The (100) surface of tetragonal Y₄InSe₃ (I4/mmm) (14.5 Å film) was studied in DFT (PBEsol), where its E_surf equals 0.7 J/m².

The (110) surface of cubic MgZrPd₂ (Fm3̄m) (9.2 Å film) was studied in r2SCAN meta-GGA, where its E_surf equals 1.4 J/m².

The (110) surface of tetragonal TiVZn₄ (P4/mmm) (7.7 Å film) was studied in WC (remark: doubtful: it includes the strain energy of another functional's geometry), where its E_surf equals 2.1 J/m².

Within DFT (PBEsol), the (110) surface of HfPtCuIn (F-43m) (6.8 Å film) is found to have an E_surf of 1.6 J/m².

Within HSE06 hybrid DFT, the (100) surface of tetragonal VPd₅Au₂ (I4/mmm) (3.9 Å film) (remark: doubtful: it includes the strain energy of another functional's geometry) is found to have an E_surf of 1.4 J/m².

Within MACE-MPA-0 (machine-learned potential), the (110) surface of Ag3Cu2 (I4/mmm) (7.9 Å film) is found to have an E_surf of 0.9 J/m².

The (110) surface of tetragonal TiNi₄Al₅ (P4/mmm) (8.1 Å film) was studied in HSE06 hybrid DFT (remark: doubtful: it includes the strain energy of another functional's geometry), where its E_surf equals 1.8 J/m².

Within r2SCAN meta-GGA, the (101) surface of tetragonal Ca₂Rh (I4/mcm) (4.6 Å film) is found to have an E_surf of 0.7 J/m².

Within DFT (PBEsol), the (001) surface of TiTa2Ge6 (C222) (6.7 Å film) is found to have an E_surf of 2.1 J/m².

Within r2SCAN meta-GGA, the (100) surface of monoclinic V₂MnPd₆ (C2/m) (8.1 Å film) is found to have an E_surf of 1.9 J/m².

Within DFT (PBEsol), the (100) surface of monoclinic CuIrS₂ (P2/m) (11.8 Å film) is found to have an E_surf of 0.9 J/m².

The (110) surface of tetragonal Nb₅W₃ (P4/mmm) (4.5 Å film) was studied in rev-vdW-DF2 (remark: doubtful: it includes the strain energy of another functional's geometry), where its E_surf equals 2.8 J/m².

The (100) surface of Sr2Pt2In (C2/c) (14.9 Å film) was studied in MACE-MPA-0 (machine-learned potential), where its E_surf equals 0.7 J/m².

The (010) surface of orthorhombic La₅FeAg₂ (Pbam) (12.2 Å film) was studied in DFT-LDA (remark: doubtful: it includes the strain energy of another functional's geometry), where its E_surf equals 0.8 J/m².

The (110) surface of W2MoGe3Si3 (I4mm) (9.2 Å film) was studied in r2SCAN meta-GGA, where its E_surf equals 2.0 J/m².

The (001) surface of orthorhombic CdTe (Pnma) (7.7 Å film) was studied in DFT (PBEsol) (remark: doubtful: the cells may differ in a second way, such as a distortion that only some of them made, so their differences needn't come from the stated change), where its E_surf equals 0.1 J/m².

The (100) surface of tetragonal Co₂AgCu (I4/mmm) (7.1 Å film) was studied in HSE06 hybrid DFT (remark: doubtful: it includes the strain energy of another functional's geometry), where its E_surf equals 1.2 J/m².

Within HSE06 hybrid DFT, the (0001) surface of Ag2CuAl2 (R-3m) (10.7 Å film) (remark: doubtful: it includes the strain energy of another functional's geometry) is found to have an E_surf of 0.9 J/m².

Within r2SCAN meta-GGA, the (112̄0) surface of rhombohedral Ba₂PI (R3̄m) (4.7 Å film) is found to have an E_surf of 0.5 J/m².

The (110) surface of cubic MgIrRhAl (F4̄3m) (8.5 Å film) was studied in HSE12s (remark: doubtful: it includes the strain energy of another functional's geometry), where its E_surf equals 2.2 J/m².

The (100) surface of tetragonal Li₂MgTiO₄ (I4̄m2) (10.1 Å film) was studied in r2SCAN meta-GGA, where its E_surf equals 0.9 J/m².

The (110) surface of orthorhombic CaCuO₂ (Cmmm) (18.9 Å film) was studied in optB86b-vdW (remark: doubtful: it includes the strain energy of another functional's geometry), where its E_surf equals 1.4 J/m².

The (010) surface of orthorhombic MnFe₃Co₂ (Cmmm) (11.9 Å film) was studied in DFT-LDA (remark: doubtful: it includes the strain energy of another functional's geometry), where its E_surf equals 3.3 J/m².

Within r2SCAN+D3(BJ), the (112̄0) surface of rhombohedral Sr₂RhGa (R3m) (10.7 Å film) is found to have an E_surf of 0.8 J/m².

The (001) surface of orthorhombic Nb₅Ru₆Pd (Immm) (6.4 Å film) was studied in r2SCAN+SOC (remark: doubtful: it includes the strain energy of another functional's geometry), where its E_surf equals 2.7 J/m².

Within PET-OMAD-S (machine-learned potential), the (110) surface of tetragonal AuPb₃ (I4̄2m) (8.5 Å film) is found to have an E_surf of 0.4 J/m².

The (101) surface of tetragonal Mg₅Ag₄Cu (P4/mmm) (12.6 Å film) was studied in DFT (PBEsol), where its E_surf equals 1.2 J/m².

Within HSE06 hybrid DFT, the (010) surface of monoclinic SrVO₃ (P2₁/m) (4.0 Å film) is found to have an E_surf of 0.6 J/m².

The (100) surface of Au8In (C2/m) (17.2 Å film) was studied in HSE06 hybrid DFT (remark: doubtful: it includes the strain energy of another functional's geometry), where its E_surf equals 0.9 J/m².

Within DFT (PBEsol), the (112̄0) surface of face-centered cubic Au (10.3 Å film) is found to have an E_surf of 1.3 J/m². In the lab, Au (Fm-3m) shows a mean surface energy of 1.4 J/m² (solid-vapor).

Within vdW-DF-cx, the (100) surface of tetragonal Rb₂CrCl₄ (I4/mmm) (9.9 Å film) is found to have an E_surf of 0.3 J/m².

The (112̄0) surface of rhombohedral B₂PSb (R3m) (5.2 Å film) was studied in TM (remark: doubtful: it includes the strain energy of another functional's geometry), where its E_surf equals 1.3 J/m².